ordered In₀.₅Ga₀.₅N in No. 9, neutral In vacancy (V_In) (site 1 of 2), 32-atom host supercell, chemical potentials taken from the elemental phases by SevenNet-l3i5+D3(BJ) (machine-learned potential) => ΔEf 6.24 eV
barium gold gallium germanide (Ba₂Au₃Ga₄Ge) in No. 115, neutral antisite Ge on the Au sublattice (Ge_Au) (4-fold site), periodic cell with 30 atoms by DFT-PBEsol => density of states within about 0.4 eV of the Fermi energy 0.458 states/eV per atom
cesium sodium manganese hydride (Cs₂NaMnH₆) in No. 164 by sX-LDA (remark: doubtful: the k-points may have missed a band edge, or a crossing of bands) => theoretical bandgap energy 1.46 eV
Ca3Rh in Pnma by DFT-PBEsol => V/N 28.3 A^3/atom